DFT results

amorphous In2O3, O atom (bonded to 3 In; 3.04 Å from the defect) at an O vacancy (charge +2; the missing O was bonded to 4 In; nearest metals In at 2.1 Å, In at 2.2 Å, In at 2.9 Å, In at 3.0 Å and In at 3.9 Å)
functional: LAK on r²SCAN geometries
remark: such values missed their lab check; a learned potential made the glass
¹⁷O quadrupolar coupling constant C_Q: 4.91 MHz

C14 Laves phase ScRe₂, geometry optimized at the r²SCAN level
functional: r²SCAN + Boltzmann transport with a constant mean free path
remark: this method missed its lab check; the mean Hall coefficient's sign depends on the scattering that is assumed; the bands' parts of the mean Hall coefficient nearly cancel, so unequal scattering could change even its sign
ordinary low-field Hall coefficient RH for B ∥ a at 295 K (negative for electrons): -1.54 ×10⁻¹⁰ m³/C
RH (ordinary, B → 0, B ∥ c, T = 295 K, negative if electron-like): 1.34 ×10⁻¹⁰ m³/C
ordinary Hall effect (OHE) coefficient averaged over orientations at 295 K (weak field, negative for electrons): -0.578 ×10⁻¹⁰ m³/C

Si2Cl6 adsorbed on Si-terminated CoSi2(111) precovered with 2.0 Co(Cp) per nm², A = 1.49 nm²
functional: rev-vdW-DF2
net Bader charge of the adsorbate: -0.09 e
change in surface work function after adsorption: 0.23 eV
highest-frequency harmonic mode of the adsorbate: 591 cm-1

surface reaction between Zn(C₂H₅)₂* and MoO₂F₂* giving Zn(C₂H₅)₂F* and MoO₂F* on molybdenum (110)
functional: RPBE//rev-vdW-DF2
remark: a lower path, on which other bonds change too, may exist; only an estimate, as no saddle converged
activation energy relative to the separately adsorbed reactants: 0.79 eV

isolated Co adatom on Ta(110) under 1.5% biaxial compressive strain
functional: transition-state theory on PBEsol with r²SCAN+rVV10's prefactor
remark: not checked against measurements; functionals disagree on its spin
site-to-site jump frequency per path along the easiest direction at 25 °C: 2500 s⁻¹
site-to-site jump frequency per path along the easiest direction at 100 °C: 160000 s⁻¹
site-to-site jump frequency per path along the easiest direction at 250 °C: 1.8e+07 s⁻¹
site-to-site jump frequency per path along the easiest direction at 400 °C: 2.5e+08 s⁻¹

the gas-phase dissociative ionization e⁻ + MgH(OiPr) → MgH⁺ + OiPr + 2 e⁻
functional: ωB97M-V//ωB97X-D3(BJ)
remark: not checked against measurements
0 K thermochemical threshold energy: 11.09 eV

carbon in Fd3̄m, cubic, B_C-Al_C associate, lowest-energy configuration for each charge state
functional: DFT-HSE06
lowest eigenvalue of the elastic dipole tensor in charge state 0 (positive for lattice expansion): 18.6 eV
intermediate principal elastic dipole component, charge 0 (sign convention: positive = expansive): 37.5 eV
highest principal component of the elastic dipole tensor, P_max (charge state 0, positive for expansion of the host): 37.5 eV

a free-standing (001) film of 2 cation layers cut from polar orthorhombic (Pca21) Hf0.5Zr0.5O2, polar axis c, Hf and Zr in alternate planes, with 2 H2O taken up on each face and 1 × (H⁺ taken off on the positive face and H⁺ added on the negative face) per 26 Å² cell
functional: HSE06 on r²SCAN+rVV10 geometries
remark: not checked against measurements
specific surface energy (mean of both faces, relative to the crystal and free H2O at 0 K): -0.10 J/m²
formation energy relative to monoclinic P21/c bulk and gas-phase H₂O at 0 K: -15.3 meV per cation
parent bulk phase energy with the monoclinic (P21/c) bulk set to zero: 67.1 meV per cation

an isolated pair of neutral C and I atoms, lowest electronic state found, head-on collision, by centre-of-mass energy
functional: scalar-relativistic MP2
remark: not checked against measurements
classical turning point at 1000 eV: 0.4373 Å
classical turning point at 3000 eV: 0.2762 Å

amorphous In-Ga-Zn-O (In:Ga:Zn = 2:2:1), O atom (bonded to 3 In and 1 Ga; to 3 In without the defect; 3.15 Å from the defect) at interstitial H (charge -1; as a hydroxyl; nearest metals Ga at 2.4 Å, In at 2.6 Å, In at 2.7 Å, In at 3.2 Å and In at 3.2 Å)
functional: LAK on r²SCAN geometries
remark: such values missed their lab check; a learned potential made the glass; metals trap two of the electrons, and in HSE06 such forms are almost never as stable as charge +1; includes a lasting rearrangement of the glass
¹⁷O quadrupolar coupling constant C_Q: -1.14 MHz

MgO in Fm-3m, vanadium (V, which isn't a vacancy) on Mg's site
functional: r²SCAN with HSE06 band edges
remark: this method missed its lab check
upper limit of the stable charge-state range: 3 e
lowest thermodynamically stable charge state: 0.00 e

gas-phase reaction MnCl2 → MnCl + Cl
functional: a collision-limit estimate on ωB97M-V//PBE0-D3(BJ)
remark: not checked against measurements
maximum possible log10 k∞ at 200 °C, k∞ in s⁻¹: -32.7
maximum possible log10 k∞ at 300 °C, k∞ in s⁻¹: -24.1
maximum possible log10 k∞ at 400 °C, k∞ in s⁻¹: -18.0